Relaxed structures from a DFT study of Na on Al's site in InAl3As4 (P-43m)

They can include metastable forms and reference structures, such as a clean host or a free molecule. Learned potentials proposed many of the starting structures, and made any amorphous part.

A periodic cell (Al35As48In12Na, atomic moments summing to 1 μB), relaxed in r2SCAN:
96
Lattice="5.7807 11.5614 5.7807 5.7807 5.7807 -11.5614 -5.7807 11.5614 -5.7807" pbc="T T T"
Al -0.007 14.472 -14.455
Al 2.887 11.573 -14.446
As 4.275 13.061 -13.05
As 1.511 15.856 -13.08
In 5.763 5.819 -11.571
Al 2.857 8.741 -11.565
In -0.011 11.589 -11.578
Al 2.891 14.462 -11.573
In 5.724 11.527 -11.501
In 0.028 17.337 -11.535
Al 2.963 20.259 -11.522
As 1.482 13.109 -10.079
As 4.285 15.837 -10.066
As 1.525 18.867 -10.055
As 4.19 10.042 -10.048
As -1.534 15.842 -10.05
As 4.321 21.642 -10.017
As 7.293 24.655 -10.047
Al -2.886 11.578 -8.682
Al 2.861 11.568 -8.746
Al 5.785 14.442 -8.676
Al 0.011 14.485 -8.697
Al 2.898 17.336 -8.681
Al 8.679 17.34 -8.662
Al 5.792 20.231 -8.663
Al 2.882 23.129 -8.674
Na 5.806 8.503 -8.543
As 1.48 10.087 -7.308
As -1.479 13.088 -7.334
As 4.253 13.061 -7.322
As 1.51 15.849 -7.294
As 7.279 15.839 -7.289
As 4.263 18.855 -7.3
As 10.03 18.881 -7.284
As 1.496 21.626 -7.293
As 7.258 21.639 -7.309
As 4.255 24.658 -7.3
As 7.485 10.161 -7.176
As 3.968 7.06 -7.063
Al -2.887 8.687 -5.773
In -0.004 11.59 -5.795
In 5.781 11.567 -5.827
Al 2.886 14.441 -5.801
Al -2.829 14.49 -5.828
Al 8.665 14.459 -5.784
In 5.764 17.346 -5.793
In 0.017 17.363 -5.787
Al 2.891 20.243 -5.79
Al 2.795 8.725 -5.734
As -4.04 12.932 -4.427
As -1.447 10.029 -4.289
As 4.279 10.069 -4.295
As 1.511 13.071 -4.277
As 7.276 13.073 -4.28
As 4.259 15.834 -4.295
As -1.475 15.858 -4.281
As 10.048 15.857 -4.284
As 1.523 18.862 -4.276
As 7.257 18.864 -4.297
As 4.273 21.635 -4.291
As 1.467 7.272 -4.247
Al -0.001 2.902 -2.88
Al 2.878 5.789 -2.876
Al -0.004 8.658 -2.856
Al 5.776 8.676 -2.9
Al -2.81 11.527 -2.894
Al 2.88 11.546 -2.897
Al 5.733 14.426 -2.909
Al 0.011 14.458 -2.891
Al 2.886 17.335 -2.894
Al 8.557 17.284 -2.929
Al -2.83 17.379 -2.88
Al 5.766 20.242 -2.897
Al 0.03 20.264 -2.896
As 1.487 4.297 -1.488
As 4.274 7.298 -1.511
As 1.512 10.046 -1.495
As -1.482 13.073 -1.501
As 4.246 13.057 -1.508
As 1.505 15.845 -1.497
As 7.205 15.8 -1.501
As -1.464 18.903 -1.503
As 4.255 18.861 -1.519
As 1.522 21.643 -1.503
Al 2.891 8.662 0.014
In 0.017 11.564 0.003
In 5.774 11.572 -0.003
Al 2.885 14.453 0.007
Al 8.649 14.461 -0.009
In 0.01 17.366 0.005
In 5.745 17.356 0.001
As 1.509 7.272 1.51
As 4.28 10.061 1.507
As 1.516 13.065 1.516
As 7.277 13.08 1.508
As 4.264 15.84 1.513

A periodic cell (Al35As48In12Na, charge -1, atomic moments summing to 0.5 μB), relaxed in r2SCAN:
96
Lattice="5.7807 11.5614 5.7807 5.7807 5.7807 -11.5614 -5.7807 11.5614 -5.7807" pbc="T T T"
Al 0.005 14.465 -14.453
As 4.254 13.075 -13.072
As 1.499 15.855 -13.063
Al 2.853 8.711 -11.563
In 0.005 11.574 -11.573
Al 2.881 14.461 -11.568
In -0.046 17.37 -11.582
In 5.728 11.554 -11.538
Al 2.946 20.255 -11.536
As 4.151 10.111 -10.119
As 1.482 13.103 -10.065
As 4.286 15.829 -10.061
As 1.515 18.847 -10.076
As -1.519 15.837 -10.05
As 4.316 21.623 -10.023
Na 5.84 8.613 -8.689
Al -2.873 11.564 -8.679
Al 2.854 11.565 -8.721
Al 5.788 14.431 -8.676
Al 0.006 14.483 -8.696
Al 2.887 17.332 -8.69
Al 0.006 20.223 -8.689
Al 5.79 20.223 -8.668
Al 2.895 23.12 -8.671
As 1.503 10.051 -7.289
As 4.27 13.045 -7.309
As -1.468 13.074 -7.328
As 1.518 15.833 -7.287
As 7.285 15.825 -7.284
As 4.267 18.839 -7.305
As 10.041 18.856 -7.273
As 1.504 21.613 -7.292
As 7.26 21.618 -7.312
As 4.271 24.641 -7.294
As 4.1 7.191 -7.217
As 7.478 10.148 -7.199
In -0.002 5.775 -5.775
Al 2.842 8.624 -5.761
Al -2.876 8.663 -5.776
In 5.805 11.541 -5.812
In 0.006 11.561 -5.797
Al 2.898 14.425 -5.794
Al -2.828 14.461 -5.819
Al 8.681 14.457 -5.77
In 5.775 17.34 -5.785
In 0.02 17.35 -5.787
Al 2.902 20.231 -5.791
As -4.033 12.914 -4.419
As -1.446 10.014 -4.287
As 4.28 10.036 -4.305
As 1.512 13.055 -4.275
As 7.285 13.067 -4.27
As -1.474 15.849 -4.281
As 4.271 15.82 -4.289
As 10.052 15.852 -4.267
As 1.531 18.849 -4.277
As 7.278 18.833 -4.28
As 4.286 21.616 -4.287
As 1.478 7.261 -4.227
Al 0.002 2.881 -2.874
Al 2.883 5.764 -2.872
Al 0.003 8.641 -2.861
Al -2.815 11.503 -2.895
Al 2.892 11.523 -2.908
Al 0.01 14.444 -2.892
Al 5.746 14.413 -2.894
Al 2.896 17.322 -2.891
Al 8.61 17.3 -2.855
Al -2.822 17.373 -2.86
Al 5.788 20.224 -2.893
Al 0.042 20.256 -2.9
As 1.491 4.276 -1.483
As 4.28 7.287 -1.51
As 1.514 10.04 -1.498
As 4.243 13.043 -1.51
As -1.485 13.06 -1.501
As 1.506 15.832 -1.497
As 7.228 15.78 -1.502
As 4.273 18.839 -1.515
As -1.454 18.907 -1.507
As 1.535 21.622 -1.509
In 0.007 0.012 0.006
Al 2.89 8.651 0.01
In 0.018 11.557 0.003
In 5.781 11.563 -0.007
Al 2.89 14.443 0.01
Al 8.665 14.448 0.003
In 0.002 17.354 0.001
As 1.517 7.261 1.511
As 4.285 10.05 1.5
As 1.52 13.053 1.519
As 7.286 13.062 1.51
As 4.278 15.827 1.51
As 1.512 18.854 1.509
Al 2.906 11.545 2.904
Al 2.888 17.334 2.889

A periodic cell (Al35As48In12Na, charge +1, atomic moments summing to 1.5 μB), relaxed in r2SCAN:
96
Lattice="5.7807 11.5614 5.7807 5.7807 5.7807 -11.5614 -5.7807 11.5614 -5.7807" pbc="T T T"
Al 0.002 14.456 -14.449
As 4.26 13.064 -13.063
As 1.511 15.839 -13.061
In -0.015 11.58 -11.564
Al 2.899 14.461 -11.55
In 0.017 17.342 -11.543
Al 2.948 20.227 -11.531
As 4.03 10.264 -10.262
As 1.487 13.097 -10.065
As 4.293 15.841 -10.062
As -1.514 15.821 -10.044
As 1.52 18.855 -10.05
As 4.308 21.633 -10.038
As 7.294 24.638 -10.045
Na 5.707 8.693 -8.674
Al -2.886 11.566 -8.674
Al 0.007 14.474 -8.664
Al 5.786 14.453 -8.672
Al 2.903 17.338 -8.675
Al 0.005 20.234 -8.671
Al 5.777 20.221 -8.676
Al 2.892 23.117 -8.67
Al 8.666 23.111 -8.671
Al 2.824 11.615 -8.629
As 1.491 10.052 -7.274
As -1.482 13.062 -7.311
As 4.274 13.077 -7.287
As 1.521 15.843 -7.289
As 7.281 15.838 -7.284
As 4.266 18.855 -7.292
As 1.505 21.621 -7.287
As 7.245 21.63 -7.307
As 4.263 24.647 -7.292
As 7.474 10.183 -7.168
As 4.054 7.113 -7.121
Al -2.881 8.667 -5.774
In 0.003 11.576 -5.769
In 5.775 11.564 -5.785
Al -2.833 14.464 -5.804
Al 2.889 14.453 -5.775
Al 8.669 14.455 -5.785
In 5.764 17.34 -5.79
In 0.018 17.357 -5.79
Al 2.893 20.239 -5.782
Al 8.596 20.2 -5.834
Al 2.836 8.683 -5.729
As -4.095 12.955 -4.384
As -1.464 10.021 -4.278
As 4.28 10.053 -4.279
As 1.519 13.065 -4.267
As 7.293 13.074 -4.267
As -1.475 15.847 -4.286
As 4.271 15.836 -4.279
As 10.057 15.84 -4.277
As 7.27 18.837 -4.271
As 1.523 18.851 -4.277
As 4.28 21.626 -4.28
As 1.482 7.261 -4.241
Al 0 2.896 -2.891
Al 2.9 5.779 -2.884
Al 0.007 8.659 -2.867
Al -2.834 11.524 -2.887
Al 2.887 11.543 -2.887
Al 5.742 14.424 -2.895
Al 0.013 14.452 -2.889
Al 2.889 17.334 -2.889
Al 8.601 17.279 -2.896
Al -2.82 17.373 -2.899
Al 0.028 20.247 -2.903
Al 5.771 20.234 -2.891
As 1.518 4.265 -1.503
As 4.278 7.29 -1.513
As 1.51 10.043 -1.496
As -1.489 13.065 -1.509
As 4.249 13.057 -1.504
As 1.505 15.84 -1.5
As 7.222 15.793 -1.494
As -1.471 18.89 -1.502
As 4.267 18.851 -1.514
As 1.522 21.617 -1.504
In 0.002 0.012 0.002
In 0.062 5.811 -0.012
Al 2.909 8.676 0.001
In 0.019 11.569 0.001
In 5.781 11.57 -0.007
Al 2.883 14.45 0.003
Al 8.656 14.45 0.003
In 5.761 17.349 0.003
In 0.009 17.356 -0.001
As 1.535 7.298 1.52
As 4.291 10.06 1.506
As 1.518 13.066 1.52
As 7.281 13.065 1.515
As 4.269 15.833 1.507
Al 2.895 11.549 2.891
As 4.273 13.069 4.27

A periodic cell (Al17As24In6Na, atomic moments summing to 1 μB), relaxed in r2SCAN:
48
Lattice="-5.7807 -5.7807 5.7807 -5.7807 5.7807 5.7807 -5.7807 0 -11.5614" pbc="T T T"
As -7.655 1.209 -6.996
Al -8.637 -2.923 -5.777
In -5.718 -0.035 -5.764
In -11.572 -5.735 -5.715
Al -8.812 2.906 -5.701
As -9.902 -4.344 -4.295
As -7.264 -1.52 -4.267
As -10.141 1.472 -4.22
Al -8.606 0.05 -2.911
Al -2.89 -0.022 -2.867
Al -11.602 2.893 -2.862
Na -11.654 -3.055 -2.639
As -7.248 -4.312 -1.492
As -4.283 -1.519 -1.493
As -13.078 1.483 -1.52
As -7.253 1.533 -1.504
As -10.035 4.267 -1.532
As -9.819 -1.396 -1.389
Al -8.581 -2.917 0.039
In -11.565 -0.025 -0.04
In -5.8 -0.016 0.004
Al -8.669 2.892 -0.002
As -10.024 -4.285 1.506
As -13.039 -1.56 1.472
As -1.533 -1.494 1.532
As -10.056 1.493 1.492
As -4.321 1.496 1.519
As -7.291 4.265 1.52
As -7.277 -1.495 1.555
Al -11.535 -2.901 2.871
Al -5.84 -2.922 2.944
Al -3.042 -0.101 2.888
Al -14.375 -0.04 2.87
Al -8.681 0.008 2.909
Al -11.551 2.868 2.903
Al -5.814 2.874 2.927
As -7.337 -4.286 4.328
As -10.076 -1.51 4.254
As -7.302 1.492 4.317
As -4.329 4.29 4.299
As -4.356 -1.575 4.351
Al -8.73 -2.866 5.801
In -11.538 -0.024 5.807
Al -8.688 2.887 5.809
In -5.875 -0.076 5.864
As -7.44 -1.506 7.317
As -10.108 1.54 7.315
Al -8.739 0.012 8.657

A periodic cell (Al17As24In6Na, charge +1, atomic moments summing to 1.5 μB), relaxed in r2SCAN:
48
Lattice="-5.7807 -5.7807 5.7807 -5.7807 5.7807 5.7807 -5.7807 0 -11.5614" pbc="T T T"
As -7.325 -1.512 -10.006
Al -8.702 0.012 -8.633
As -7.329 1.53 -7.32
As -10.066 -1.525 -7.246
Al -8.567 -2.869 -5.831
In -11.556 0.009 -5.771
In -5.8 0.056 -5.84
Al -8.688 2.858 -5.807
As -9.764 -4.557 -4.523
As -7.25 -1.484 -4.284
As -10.057 1.503 -4.269
Na -11.323 -2.704 -3.121
Al -5.775 -2.878 -2.876
Al -2.904 -0.013 -2.876
Al -8.583 0.068 -2.919
Al -11.538 2.902 -2.902
As -7.274 -4.276 -1.499
As -4.283 -1.504 -1.486
As -13.025 1.489 -1.548
As -7.25 1.543 -1.48
As -10.059 4.279 -1.499
As -9.775 -1.286 -1.266
In -11.594 0.013 0.036
In -5.795 -0.013 0.015
In -0.106 -0.032 0.006
Al -8.681 2.901 0.002
Al -8.593 -2.93 0.083
As -10.051 -4.301 1.502
As -13.042 -1.574 1.481
As -10.054 1.524 1.521
As -4.319 1.491 1.534
As -7.304 4.272 1.523
As -7.274 -1.477 1.567
Al -11.531 -2.908 2.872
Al -5.813 -2.875 2.946
Al -14.36 -0.09 2.93
Al -8.686 0.017 2.911
Al -5.811 2.887 2.901
As -7.332 -4.265 4.298
As -10.1 -1.483 4.251
As -7.317 1.519 4.307
As -4.313 4.274 4.298
Al -8.79 -2.922 5.751
In -11.576 -0.011 5.805
Al -8.697 2.901 5.817
As -7.579 -1.322 7.127
As -10.127 1.552 7.303
Al -8.785 0.07 8.716

A periodic cell (Al17As24In6Na, charge +4), relaxed in HSE06 with forces of up to 0.14 eV/Å left:
48
Lattice="-5.7807 -5.7807 5.7807 -5.7807 5.7807 5.7807 -5.7807 0 -11.5614" pbc="T T T"
As -7.258 1.567 -7.349
Al -8.701 2.957 -5.86
Al -8.725 -2.813 -5.799
In -5.917 -0.132 -5.642
As -10.108 -4.239 -4.306
As -10.091 1.585 -4.289
As -7.42 -1.551 -4.189
As -11.695 -2.662 -3.117
Al -2.953 0.031 -2.953
Al -5.795 -2.882 -2.892
Al -8.724 0.067 -2.921
Al -5.842 2.891 -2.947
Al -11.611 2.996 -2.941
Na -10.2 -4.303 -1.457
As -7.314 -4.242 -1.527
As -10.106 -1.472 -1.545
As -4.323 -1.445 -1.55
As -13.074 1.603 -1.506
As -7.351 1.552 -1.548
As -10.111 4.337 -1.539
In -5.801 0.084 -0.077
Al -8.738 2.923 -0.059
In -11.618 0.038 -0.034
In -0.088 0.036 -0.024
Al -8.576 -2.785 0.078
As -13.073 -1.522 1.407
As -10.121 1.552 1.436
As -10.103 -4.237 1.452
As -1.559 -1.465 1.455
As -7.282 -1.347 1.502
As -4.318 1.594 1.506
As -7.389 4.3 1.458
Al -5.841 -2.794 2.823
Al -14.369 -0.064 2.805
Al -8.756 0.073 2.822
Al -2.885 0.073 2.795
Al -5.893 2.967 2.827
As -7.285 -4.25 4.184
As -4.279 -1.467 4.203
As -10.165 -1.414 4.183
As -7.414 1.569 4.236
Al -9.046 -3.153 5.389
In -5.596 0.299 5.489
Al -8.738 2.987 5.744
In -11.662 -0.007 5.774
As -10.165 1.592 7.185
Al -9.066 0.418 8.954
As -10.121 -1.472 10.002

A periodic cell (Al17As24In6Na, charge +3, net moment 1 μB), relaxed in HSE06 with forces of up to 0.12 eV/Å left:
48
Lattice="-5.7807 -5.7807 5.7807 -5.7807 5.7807 5.7807 -5.7807 0 -11.5614" pbc="T T T"
As -7.283 1.566 -7.351
Al -8.734 -2.793 -5.852
Al -8.749 2.917 -5.866
In -5.936 -0.12 -5.663
As -10.16 1.521 -4.366
As -10.093 -4.225 -4.34
As -7.434 -1.542 -4.2
As -11.683 -2.623 -3.158
Al -2.945 0.039 -2.958
Al -8.736 0.12 -2.952
Al -11.58 2.973 -2.976
Al -5.795 -2.866 -2.907
As -10.082 -1.438 -1.563
As -4.316 -1.44 -1.552
As -7.336 1.568 -1.557
As -10.109 4.347 -1.551
Na -10.216 -4.274 -1.482
As -7.306 -4.24 -1.532
As -13.06 1.609 -1.528
In -5.785 0.101 -0.073
Al -8.728 2.94 -0.064
In -11.621 0.036 -0.045
In -0.101 0.037 -0.022
Al -8.566 -2.764 0.065
As -10.097 -4.23 1.436
As -13.093 -1.532 1.384
As -10.119 1.558 1.426
As -1.574 -1.466 1.468
As -7.268 -1.341 1.511
As -4.285 1.618 1.489
As -7.364 4.285 1.479
Al -11.609 -2.87 2.823
Al -5.794 -2.777 2.843
Al -14.369 -0.054 2.787
Al -8.726 0.119 2.841
Al -2.922 0.068 2.827
Al -5.865 2.93 2.865
As -7.278 -4.233 4.173
As -10.143 -1.4 4.171
As -4.34 -1.398 4.261
As -7.329 1.515 4.288
Al -8.935 -3.038 5.447
Al -8.702 2.965 5.707
In -11.65 -0.011 5.775
In -5.97 -0.096 5.861
As -10.152 1.601 7.17
Al -8.996 0.382 8.878
As -10.112 -1.45 9.998

A periodic cell (Al17As24In6Na, charge +2, net moment 2 μB), relaxed in HSE06:
48
Lattice="-5.7807 -5.7807 5.7807 -5.7807 5.7807 5.7807 -5.7807 0 -11.5614" pbc="T T T"
As -7.568 1.245 -7.033
Al -8.584 -2.85 -5.828
In -11.529 0.021 -5.808
In -5.662 -0.019 -5.774
Al -8.77 2.913 -5.71
As -9.809 -4.439 -4.429
As -7.243 -1.494 -4.289
As -10.105 1.492 -4.228
Na -11.664 -2.862 -2.853
Al -2.883 -0.03 -2.89
Al -8.562 0.079 -2.946
Al -11.578 2.913 -2.885
As -7.24 -4.28 -1.515
As -4.265 -1.516 -1.51
As -13.049 1.494 -1.534
As -7.233 1.535 -1.498
As -10.025 4.255 -1.533
As -9.757 -1.313 -1.323
In -11.587 0.006 -0.004
In -5.766 -0.012 -0.011
In -0.071 0.005 0.013
Al -8.65 2.89 -0.016
Al -8.558 -2.944 0.054
As -10.012 -4.273 1.512
As -13.036 -1.546 1.475
As -7.262 -1.468 1.53
As -1.529 -1.511 1.52
As -10.033 1.508 1.482
As -4.291 1.506 1.519
As -7.284 4.269 1.501
Al -11.531 -2.901 2.863
Al -5.836 -2.907 2.907
Al -14.35 -0.059 2.925
Al -2.993 -0.08 2.865
Al -8.673 0.01 2.885
Al -11.53 2.884 2.886
Al -5.803 2.89 2.888
As -10.086 -1.483 4.223
As -7.323 -4.283 4.28
As -4.326 -1.569 4.295
As -7.308 1.516 4.281
As -4.299 4.281 4.288
Al -8.774 -2.923 5.712
In -11.552 -0.021 5.784
Al -8.684 2.891 5.792
As -7.586 -1.271 7.063
As -10.117 1.551 7.276
Al -8.784 0.087 8.705

A periodic cell (Al17As24In6Na, charge +1, net moment 3 μB), relaxed in HSE06:
48
Lattice="-5.7807 -5.7807 5.7807 -5.7807 5.7807 5.7807 -5.7807 0 -11.5614" pbc="T T T"
As -7.543 1.269 -7.061
Al -8.597 -2.874 -5.81
In -11.538 0.022 -5.798
In -5.69 -0.025 -5.764
Al -8.754 2.913 -5.721
As -9.851 -4.428 -4.415
As -7.255 -1.501 -4.274
As -10.087 1.496 -4.233
Na -11.637 -2.903 -2.879
Al -2.887 -0.017 -2.891
Al -8.59 0.055 -2.911
Al -11.569 2.905 -2.885
As -7.256 -4.279 -1.508
As -4.27 -1.505 -1.502
As -13.042 1.498 -1.528
As -7.24 1.543 -1.506
As -10.026 4.265 -1.527
As -9.839 -1.371 -1.386
Al -8.592 -2.906 0.031
In -11.554 0.005 -0.008
In -5.787 -0.011 -0.01
In -0.044 -0.004 0.001
Al -8.657 2.891 -0.009
As -10.015 -4.271 1.503
As -13.028 -1.538 1.475
As -7.27 -1.479 1.538
As -1.521 -1.509 1.514
As -10.046 1.521 1.497
As -4.3 1.499 1.508
As -7.285 4.278 1.498
Al -11.53 -2.896 2.863
Al -5.822 -2.895 2.913
Al -2.981 -0.067 2.863
Al -14.367 -0.045 2.903
Al -8.671 0.023 2.887
Al -11.539 2.888 2.899
Al -5.8 2.892 2.879
As -10.073 -1.483 4.232
As -7.313 -4.282 4.283
As -4.309 -1.556 4.303
As -7.297 1.524 4.279
As -4.298 4.271 4.276
Al -8.754 -2.918 5.731
In -11.551 -0.01 5.78
Al -8.681 2.893 5.791
As -7.542 -1.305 7.1
As -10.105 1.546 7.285
Al -8.759 0.071 8.704

A periodic cell (Al17As24In6Na, net moment 2 μB), relaxed in HSE06:
48
Lattice="-5.7807 -5.7807 5.7807 -5.7807 5.7807 5.7807 -5.7807 0 -11.5614" pbc="T T T"
As -7.296 -1.501 -10.032
Al -8.712 -0.039 -8.623
As -10.061 -1.583 -7.254
As -7.418 1.469 -7.268
In -5.808 0.027 -5.856
Al -8.628 -2.957 -5.767
In -11.517 -0.007 -5.808
Al -8.725 2.825 -5.788
In -11.534 -5.755 -5.708
As -9.94 -4.303 -4.282
As -7.236 -1.523 -4.307
As -10.083 1.481 -4.241
Al -8.545 0.053 -2.952
Na -11.571 -2.634 -2.881
Al -2.892 -0.029 -2.892
Al -11.566 2.89 -2.889
As -7.256 -4.315 -1.524
As -4.27 -1.527 -1.499
As -13.047 1.483 -1.537
As -7.23 1.537 -1.513
As -10.049 4.278 -1.53
As -9.711 -1.269 -1.26
In -11.608 -0.007 0.024
In -5.779 -0.021 -0.005
Al -8.675 2.893 -0.029
Al -8.563 -2.966 0.062
As -10.041 -4.318 1.479
As -13.069 -1.578 1.474
As -7.259 -1.505 1.545
As -10.045 1.502 1.495
As -4.306 1.469 1.528
As -7.292 4.258 1.495
Al -11.527 -2.903 2.834
Al -14.417 -0.033 2.842
Al -5.821 -2.906 2.945
Al -8.67 -0.002 2.888
Al -11.551 2.883 2.892
Al -5.797 2.887 2.887
As -10.079 -1.508 4.229
As -7.305 -4.321 4.302
As -7.3 1.503 4.287
As -4.325 4.257 4.304
Al -8.779 -2.965 5.72
In -11.552 -0.024 5.781
Al -8.67 2.893 5.81
As -7.63 -1.273 7.041
As -10.113 1.538 7.294
Al -8.796 0.052 8.728

A periodic cell (Al17As24In6Na, charge -1, net moment 1 μB), relaxed in HSE06:
48
Lattice="-5.7807 -5.7807 5.7807 -5.7807 5.7807 5.7807 -5.7807 0 -11.5614" pbc="T T T"
As -7.326 -1.493 -10.013
Al -8.744 -0.014 -8.589
As -7.405 1.439 -7.241
Al -8.567 -2.859 -5.837
In -5.835 0.023 -5.8
Al -8.717 2.818 -5.783
As -9.734 -4.562 -4.538
As -10.085 1.48 -4.253
As -7.262 -1.504 -4.247
Na -11.473 -2.995 -3.02
Al -8.627 0.036 -2.856
Al -2.907 0.004 -2.893
Al -11.547 2.893 -2.904
As -7.272 -4.283 -1.489
As -9.884 -1.461 -1.462
As -4.291 -1.495 -1.497
As -13.025 1.483 -1.548
As -7.244 1.563 -1.511
As -10.065 4.292 -1.499
In -11.511 -0.049 -0.06
Al -8.62 -2.853 0.029
In -5.798 0.015 0.005
In -0.075 -0.042 -0.02
Al -8.678 2.902 -0.005
As -13.026 -1.565 1.441
As -10.037 -4.287 1.466
As -10.072 1.51 1.488
As -4.289 1.503 1.507
As -7.291 4.295 1.496
As -7.261 -1.484 1.556
Al -11.522 -2.893 2.846
Al -5.811 -2.893 2.941
Al -14.336 -0.1 2.917
Al -8.672 0.038 2.889
Al -11.556 2.878 2.897
Al -5.792 2.901 2.873
As -10.078 -1.483 4.225
As -7.338 -4.268 4.303
As -4.335 -1.537 4.335
As -7.292 1.549 4.271
As -4.287 4.273 4.266
Al -8.73 -2.824 5.78
In -11.544 -0.003 5.78
In -5.86 0.002 5.81
Al -8.687 2.906 5.795
As -7.426 -1.437 7.229
As -10.11 1.55 7.296
Al -8.713 0.026 8.625

A periodic cell (Al17As24In6Na, charge -2), relaxed in HSE06:
48
Lattice="-5.7807 -5.7807 5.7807 -5.7807 5.7807 5.7807 -5.7807 0 -11.5614" pbc="T T T"
As -7.295 -1.485 -10.041
Al -8.728 -0.048 -8.598
As -10.089 -1.57 -7.226
As -7.424 1.398 -7.214
Al -8.629 -2.97 -5.773
In -5.83 -0.015 -5.794
Al -8.717 2.812 -5.783
As -9.928 -4.373 -4.336
As -7.281 -1.53 -4.245
As -10.086 1.484 -4.236
Na -11.575 -2.859 -2.888
Al -5.792 -2.89 -2.86
Al -2.893 0.005 -2.89
Al -11.564 2.889 -2.89
Al -8.623 0.029 -2.844
As -7.296 -4.292 -1.502
As -4.278 -1.497 -1.491
As -13.04 1.484 -1.543
As -7.232 1.568 -1.513
As -10.046 4.293 -1.522
As -9.889 -1.413 -1.419
Al -8.626 -2.839 0.021
In -17.288 -0.011 0.012
In -11.514 -0.012 -0.024
In -5.795 0.009 0.009
Al -8.68 2.905 -0.013
As -13.034 -1.566 1.444
As -10.031 -4.298 1.463
As -10.07 1.543 1.518
As -4.269 1.489 1.504
As -7.286 4.288 1.491
As -7.264 -1.489 1.565
Al -11.527 -2.892 2.825
Al -14.399 -0.045 2.815
Al -8.672 0.043 2.891
Al -5.775 2.893 2.859
Al -5.821 -2.893 2.956
As -10.08 -1.491 4.215
As -4.28 4.249 4.246
As -7.315 -4.298 4.318
As -7.276 1.547 4.262
Al -8.719 -2.84 5.762
In -11.547 0.008 5.768
In -5.824 -0.009 5.796
Al -8.665 2.905 5.798
As -7.455 -1.403 7.19
As -10.114 1.566 7.296
Al -8.721 0.029 8.624

A periodic cell (Al17As24In6Na, charge -1, net moment 1 μB), relaxed in HSE06:
48
Lattice="-5.7807 -5.7807 5.7807 -5.7807 5.7807 5.7807 -5.7807 0 -11.5614" pbc="T T T"
As -7.336 -1.489 -10
Al -8.746 -0.004 -8.575
As -7.402 1.456 -7.238
Al -8.566 -2.844 -5.838
In -5.844 0.031 -5.79
Al -8.716 2.822 -5.773
As -9.708 -4.577 -4.561
As -7.268 -1.5 -4.234
As -10.089 1.491 -4.238
Na -11.452 -3.043 -3.062
Al -5.78 -2.896 -2.873
Al -2.917 0.011 -2.882
Al -11.555 2.901 -2.891
Al -8.639 0.036 -2.842
As -7.28 -4.269 -1.478
As -9.911 -1.478 -1.477
As -4.296 -1.491 -1.484
As -13.032 1.486 -1.539
As -7.255 1.566 -1.503
As -10.07 4.298 -1.488
In -11.505 -0.045 -0.055
Al -8.637 -2.838 0.035
In -5.808 0.02 0.019
In -0.088 -0.041 -0.021
Al -8.682 2.909 0.006
As -13.032 -1.556 1.448
As -10.046 -4.279 1.48
As -10.075 1.518 1.5
As -4.293 1.508 1.523
As -7.3 4.299 1.513
As -7.275 -1.48 1.567
Al -11.534 -2.888 2.856
Al -5.824 -2.888 2.95
Al -14.336 -0.094 2.93
Al -8.681 0.044 2.903
Al -5.797 2.905 2.885
As -10.088 -1.478 4.238
As -7.355 -4.256 4.312
As -4.345 -1.529 4.339
As -7.299 1.553 4.281
As -4.285 4.276 4.275
Al -8.74 -2.815 5.797
In -11.555 0.005 5.793
In -5.864 0.008 5.827
Al -8.692 2.909 5.806
As -7.424 -1.439 7.249
As -10.116 1.559 7.308
Al -8.716 0.032 8.632

A periodic cell (Al17As24In6Na), relaxed in HSE06:
48
Lattice="-5.7807 -5.7807 5.7807 -5.7807 5.7807 5.7807 -5.7807 0 -11.5614" pbc="T T T"
As -7.298 -1.481 -10.032
As -10.084 -1.548 -7.24
As -7.514 1.4 -7.148
Al -8.575 -2.887 -5.813
In -5.77 0.029 -5.816
In -11.57 -5.743 -5.747
Al -8.765 2.9 -5.748
As -9.835 -4.368 -4.402
As -7.241 -1.495 -4.275
As -10.103 1.474 -4.238
Na -11.575 -2.878 -2.889
Al -8.598 0.04 -2.894
Al -2.892 -0.015 -2.89
Al -11.565 2.913 -2.89
As -7.245 -4.287 -1.496
As -4.273 -1.511 -1.498
As -13.024 1.473 -1.545
As -7.245 1.548 -1.515
As -10.043 4.295 -1.531
As -9.814 -1.415 -1.389
Al -8.58 -2.903 0.045
In -11.529 -0.038 -0.036
In -5.8 -0.012 -0.011
Al -8.67 2.903 -0.02
As -10.025 -4.288 1.485
As -13.043 -1.539 1.46
As -10.042 1.507 1.494
As -4.317 1.493 1.504
As -7.289 4.273 1.499
As -7.258 -1.496 1.552
Al -11.54 -2.9 2.838
Al -5.812 -2.898 2.941
Al -14.37 -0.022 2.88
Al -8.674 0 2.891
Al -2.974 -0.028 2.905
Al -11.542 2.885 2.893
Al -5.805 2.885 2.893
As -10.088 -1.502 4.227
As -7.323 -4.287 4.296
As -7.303 1.506 4.289
As -4.318 4.287 4.274
Al -8.767 -2.905 5.737
In -11.539 -0.013 5.792
In -5.811 -0.04 5.81
Al -8.672 2.903 5.802
As -7.534 -1.409 7.161
As -10.101 1.553 7.298
Al -8.747 0.044 8.666
